DFT results

Formula & Case & Functional & Remark & Result \\
\hline
Ce-doped rutile GeO2 (P42/mnm) with 2.08% of the Ge sites substituted (7.5×10²⁰ cm⁻³) & periodic array of neutral dopants, undoped r2SCAN lattice, site symmetry mmm, no SOC & TASK on r²SCAN geometries & not checked against measurements; another form is close in energy, and other methods may prefer it & band velocity relative to the undoped band's (corrected for the array's band folding, conduction band, at the level that one electron per dopant would reach) 0.98; spectral weight kept by the unfolded band (conduction band, at the level that one electron per dopant would reach) 92 %; share of the band on Ce (conduction band, at the level that one electron per dopant would reach) 1.0 %; share of the band on the replaced atom before doping (conduction band, at the level that one electron per dopant would reach) 1.2 % \\
α-Ga2O3 (R-3c) with Al on 3.12% of the Ga sites (1.3×10²¹ cm⁻³) & periodic array of neutral dopants, at the undoped r2SCAN lattice, no spin-orbit coupling & TASK on r²SCAN geometries & not checked against measurements & band velocity relative to the undoped band's (corrected for the array's band folding, conduction band, at the level that one electron per dopant would reach) 0.99; spectral weight kept by the unfolded band (conduction band, at the level that one electron per dopant would reach) 99 %; share of the band on Al (conduction band, at the level that one electron per dopant would reach) 0.3 %; share of the band on the replaced atom before doping (conduction band, at the level that one electron per dopant would reach) 1.7 % \\
R3m phase of InGaZnO4 with scandium impurities occupying 6.25% of the zinc lattice sites (7.7×10²⁰ per cm³) & ordered uncharged dopants in a crystal with separate gallium and zinc layers, r2SCAN-optimized lattice of the undoped material, spin-orbit effects ignored & TASK on r²SCAN geometries & not checked against measurements & band velocity relative to the undoped band's (corrected for the array's band folding, at the Fermi surface) 0.99; spectral weight kept by the unfolded band (at the Fermi surface) 99 %; share of the band on Sc (at the Fermi surface) 0.3 %; share of the band on the replaced atom before doping (at the Fermi surface) 0.5 % \\
ZnTe (space group F-43m) doped with 2.8×10²⁰ cm⁻³ In occupying 1.56% of the Zn sublattice & non-SOC calculation, ordered array of charge-neutral dopants, undoped r2SCAN+rVV10 cell parameters & TASK on r²SCAN geometries & not checked against measurements & band velocity relative to the undoped band's (corrected for the array's band folding, conduction band, at the level that one electron per dopant would reach) 0.99; spectral weight kept by the unfolded band (conduction band, at the level that one electron per dopant would reach) 92 %; share of the band on In (conduction band, at the level that one electron per dopant would reach) 0.3 %; share of the band on the replaced atom before doping (conduction band, at the level that one electron per dopant would reach) 0.8 % \\
P63mc phase of GaN incorporating 1.2×10²¹ Sc atoms per cm³ in place of 2.78% of its Ga atoms & regularly spaced neutral dopants, constrained to the pristine r2SCAN cell, no SO coupling & HSE06 on r²SCAN geometries & not checked against measurements & band velocity relative to the undoped band's (corrected for the array's band folding, conduction band, at the level that one electron per dopant would reach) 0.99; spectral weight kept by the unfolded band (conduction band, at the level that one electron per dopant would reach) 98 %; share of the band on Sc (conduction band, at the level that one electron per dopant would reach) 0.9 %; share of the band on the replaced atom before doping (conduction band, at the level that one electron per dopant would reach) 1.0 % \\
CdTe (space group F-43m) doped with 4.5×10²⁰ cm⁻³ Al occupying 3.12% of the Cd sublattice & non-SOC calculation, ordered array of charge-neutral dopants, undoped r2SCAN+rVV10 cell parameters & TASK on r²SCAN geometries & not checked against measurements & band velocity relative to the undoped band's (corrected for the array's band folding, at the Fermi surface) 0.98; spectral weight kept by the unfolded band (at the Fermi surface) 95 %; share of the band on Al (at the Fermi surface) 2.7 %; share of the band on the replaced atom before doping (at the Fermi surface) 1.6 % \\
2H-MoS2 (P63/mmc) with Nb on 3.12% of the Mo sites (5.8×10²⁰ cm⁻³) & bulk layered crystal, periodic array of neutral dopants, at the undoped r2SCAN+rVV10 lattice, no spin-orbit coupling & TASK on r²SCAN+rVV10 geometries & not checked against measurements & band velocity relative to the undoped band's (corrected for the array's band folding, at the Fermi surface) 0.98; spectral weight kept by the unfolded band (at the Fermi surface) 85 %; share of the band on Nb (at the Fermi surface) 4.7 %; share of the band on the replaced atom before doping (at the Fermi surface) 2.1 % \\
MgZnO2 (Pmc21) with Cl on 1.56% of the O sites (6.6×10²⁰ cm⁻³) & ordered alloy, periodic array of neutral dopants, site beside 2 Mg and 2 Zn, at the undoped r2SCAN lattice, site symmetry m, no spin-orbit coupling & LAK on r²SCAN geometries & not checked against measurements; another form is close in energy, and other methods may prefer it & band velocity relative to the undoped band's (corrected for the array's band folding, at the Fermi surface) 0.99; spectral weight kept by the unfolded band (at the Fermi surface) 98 %; share of the band on Cl (at the Fermi surface) 0.8 %; share of the band on the replaced atom before doping (at the Fermi surface) 1.0 % \\
AlAs (F-43m) with C on 3.12% of the As sites (6.8×10²⁰ cm⁻³) & periodic array of neutral dopants, at the undoped r2SCAN lattice, no spin-orbit coupling & r²SCAN & not checked against measurements & band velocity relative to the undoped band's (corrected for the array's band folding, at the Fermi surface) 0.98; spectral weight kept by the unfolded band (at the Fermi surface) 93 %; share of the band on C (at the Fermi surface) 1.1 %; share of the band on the replaced atom before doping (at the Fermi surface) 2.6 % \\
Al-substituted ZnSe (F-43m, Zn-site dopant fraction 6.25%, dopant concentration 1.4×10²¹ cm⁻³) & regularly spaced neutral dopants, constrained to the pristine r2SCAN cell, no SO coupling & TASK on r²SCAN geometries & not checked against measurements & band velocity relative to the undoped band's (corrected for the array's band folding, at the Fermi surface) 1; spectral weight kept by the unfolded band (at the Fermi surface) 98 %; share of the band on Al (at the Fermi surface) 3.7 %; share of the band on the replaced atom before doping (at the Fermi surface) 3.5 % \\
rutile GeO2 (P42/mnm) with Cl on 2.08% of the O sites (1.5×10²¹ cm⁻³) & periodic array of neutral dopants, at the undoped r2SCAN lattice, no spin-orbit coupling & LAK on r²SCAN geometries & not checked against measurements & band velocity relative to the undoped band's (corrected for the array's band folding, at the Fermi surface) 0.99; spectral weight kept by the unfolded band (at the Fermi surface) 93 %; share of the band on Cl (at the Fermi surface) 2.0 %; share of the band on the replaced atom before doping (at the Fermi surface) 0.9 % \\
AlAs (space group F-43m) doped with 3.4×10²⁰ cm⁻³ C occupying 1.56% of the Al sublattice & regularly spaced neutral dopants, constrained to the pristine r2SCAN cell, no SO coupling & TASK on r²SCAN geometries & not checked against measurements & band velocity relative to the undoped band's (corrected for the array's band folding, conduction band, at the level that one electron per dopant would reach) 0.80; spectral weight kept by the unfolded band (conduction band, at the level that one electron per dopant would reach) 76 %; share of the band on C (conduction band, at the level that one electron per dopant would reach) 11 %; share of the band on the replaced atom before doping (conduction band, at the level that one electron per dopant would reach) 0.9 % \\
Zn-substituted AlP (F-43m, Al-site dopant fraction 6.25%, dopant concentration 1.5×10²¹ cm⁻³) & regularly spaced neutral dopants, constrained to the pristine r2SCAN cell, no SO coupling & HSE06 on r²SCAN geometries & not checked against measurements & band velocity relative to the undoped band's (corrected for the array's band folding, at the Fermi surface) 1.02; spectral weight kept by the unfolded band (at the Fermi surface) 74 %; share of the band on Zn (at the Fermi surface) 5.7 %; share of the band on the replaced atom before doping (at the Fermi surface) 1.1 % \\
W_Mg-doped MgZnO2 (Pmc2_1, 3.12% of Mg sites, 6.6×10^20 cm^-3) & ordered alloy, periodic neutral dopants, undoped r2SCAN lattice, site symmetry m, no SOC & r²SCAN & not checked against measurements; another form is close in energy, and other methods may prefer it & band velocity relative to the undoped band's (corrected for the array's band folding, at the Fermi surface) 0.92; spectral weight kept by the unfolded band (at the Fermi surface) 85 %; share of the band on W (at the Fermi surface) 7.4 %; share of the band on the replaced atom before doping (at the Fermi surface) 0.3 % \\
β-Ga2O3 (C2/m) with Bi on 4.17% of the Ga sites (1.6×10²¹ cm⁻³) & periodic array of neutral dopants, site beside 6 O, at the undoped r2SCAN lattice, site symmetry m, no spin-orbit coupling & TASK on r²SCAN geometries & not checked against measurements & band velocity relative to the undoped band's (corrected for the array's band folding, conduction band, at the level that one electron per dopant would reach) 0.96; spectral weight kept by the unfolded band (conduction band, at the level that one electron per dopant would reach) 87 %; share of the band on Bi (conduction band, at the level that one electron per dopant would reach) 2.0 %; share of the band on the replaced atom before doping (conduction band, at the level that one electron per dopant would reach) 2.1 % \\
GaAs (space group F-43m) doped with 3.4×10²⁰ cm⁻³ Sb occupying 1.56% of the As sublattice & regularly spaced neutral dopants, constrained to the pristine r2SCAN cell, no SO coupling & r²SCAN & not checked against measurements & band velocity relative to the undoped band's (corrected for the array's band folding, conduction band, at the level that one electron per dopant would reach) 1; spectral weight kept by the unfolded band (conduction band, at the level that one electron per dopant would reach) 99 %; share of the band on Sb (conduction band, at the level that one electron per dopant would reach) 0.4 %; share of the band on the replaced atom before doping (conduction band, at the level that one electron per dopant would reach) 0.6 % \\
anatase-phase TiO2 (space group I41/amd) with 6.25% of the Ti atoms replaced by Sn (1.8×10²¹ cm⁻³) & regularly spaced neutral dopants, constrained to the pristine r2SCAN cell, no SO coupling & r²SCAN & not checked against measurements & band velocity relative to the undoped band's (corrected for the array's band folding, conduction band, at the level that one electron per dopant would reach) 1.02; spectral weight kept by the unfolded band (conduction band, at the level that one electron per dopant would reach) 86 %; share of the band on Sn (conduction band, at the level that one electron per dopant would reach) 0.0 %; share of the band on the replaced atom before doping (conduction band, at the level that one electron per dopant would reach) 6.0 % \\
Zn2SnO4 (P4122) with Ge on 3.12% of the Zn sites (7.7×10²⁰ cm⁻³) & periodic array of neutral dopants, site beside 6 O, at the undoped r2SCAN lattice, site symmetry 2, no spin-orbit coupling & r²SCAN & not checked against measurements; another form is close in energy, and other methods may prefer it & band velocity relative to the undoped band's (corrected for the array's band folding, at the Fermi surface) 1.01; spectral weight kept by the unfolded band (at the Fermi surface) 94 %; share of the band on Ge (at the Fermi surface) 2.2 %; share of the band on the replaced atom before doping (at the Fermi surface) 0.5 % \\
P63mc phase of AlN incorporating 3.0×10²¹ O atoms per cm³ in place of 6.25% of its N atoms & regularly spaced neutral dopants, constrained to the pristine r2SCAN cell, no SO coupling & TASK on r²SCAN geometries & not checked against measurements; its carriers are neither clearly free nor bound & band velocity relative to the undoped band's (corrected for the array's band folding, conduction band, at the level that one electron per dopant would reach) 0.98; spectral weight kept by the unfolded band (conduction band, at the level that one electron per dopant would reach) 88 %; share of the band on O (conduction band, at the level that one electron per dopant would reach) 4.9 %; share of the band on the replaced atom before doping (conduction band, at the level that one electron per dopant would reach) 1.2 % \\
ZnSe (space group F-43m) doped with 6.9×10²⁰ cm⁻³ Al occupying 3.12% of the Zn sublattice & regularly spaced neutral dopants, constrained to the pristine r2SCAN cell, no SO coupling & r²SCAN & not checked against measurements & band velocity relative to the undoped band's (corrected for the array's band folding, at the Fermi surface) 0.99; spectral weight kept by the unfolded band (at the Fermi surface) 98 %; share of the band on Al (at the Fermi surface) 2.4 %; share of the band on the replaced atom before doping (at the Fermi surface) 1.4 % \\
cubic BN (F-43m) doped with Be on 3.12% of the B sites (2.7×10²¹ cm⁻³) & regularly spaced neutral dopants, constrained to the pristine r2SCAN cell, no SO coupling & r²SCAN & not checked against measurements & band velocity relative to the undoped band's (corrected for the array's band folding, at the Fermi surface) 0.95; spectral weight kept by the unfolded band (at the Fermi surface) 89 %; share of the band on Be (at the Fermi surface) 2.7 %; share of the band on the replaced atom before doping (at the Fermi surface) 0.5 % \\
Si-substituted BP (F-43m, B-site dopant fraction 6.25%, dopant concentration 2.7×10²¹ cm⁻³) & regularly spaced neutral dopants, constrained to the pristine r2SCAN cell, no SO coupling & r²SCAN & not checked against measurements & band velocity relative to the undoped band's (corrected for the array's band folding, at the Fermi surface) 0.99; spectral weight kept by the unfolded band (at the Fermi surface) 97 %; share of the band on Si (at the Fermi surface) 5.6 %; share of the band on the replaced atom before doping (at the Fermi surface) 2.4 % \\
InGaZnO4 (R3m) with Te on 11.1% of the Ga sites (1.4×10²¹ cm⁻³) & crystal with Ga and Zn in separate layers, periodic array of neutral dopants, at the undoped r2SCAN lattice, site symmetry m, no spin-orbit coupling & LAK on r²SCAN geometries & not checked against measurements; another form is close in energy, and other methods may prefer it & band velocity relative to the undoped band's (corrected for the array's band folding, conduction band, at the level that one electron per dopant would reach) 0.92; spectral weight kept by the unfolded band (conduction band, at the level that one electron per dopant would reach) 72 %; share of the band on Te (conduction band, at the level that one electron per dopant would reach) 7.6 %; share of the band on the replaced atom before doping (conduction band, at the level that one electron per dopant would reach) 1.9 % \\
Sb-substituted GaAs (F-43m, As-site dopant fraction 6.25%, dopant concentration 1.4×10²¹ cm⁻³) & regularly spaced neutral dopants, constrained to the pristine r2SCAN cell, no SO coupling & r²SCAN & not checked against measurements & band velocity relative to the undoped band's (corrected for the array's band folding, conduction band, at the level that one electron per dopant would reach) 1.01; spectral weight kept by the unfolded band (conduction band, at the level that one electron per dopant would reach) 97 %; share of the band on Sb (conduction band, at the level that one electron per dopant would reach) 2.7 %; share of the band on the replaced atom before doping (conduction band, at the level that one electron per dopant would reach) 2.4 % \\